Crystal; Symmetry; Method; Remark; Formation energy [eV/atom]
InGaAl3P5; Imm2; revPBE+D3(BJ); doubtful: it includes the strain energy of another functional's geometry; -0.43